crystal & case & theory & remark & mean length of the stretching bonds [Å] & Cartesian force constant between the bond's two atoms (along the bond) [eV/Å²] \\
\hline
HfO2(-111) (monoclinic, hydroxylated, terminal OH 2.3/nm², bridging OH 2.3/nm²) & band of the symmetric C-H stretch of CH3 bonded to Si (3 modes per cell) at the reacting site after the step O-H* + SiMe3(NMe2) → O-SiMe3* + HNMe2, 1.3 nm² cell & r2SCAN+rVV10 & the product may have lower forms & 1.096 & 29.7 \\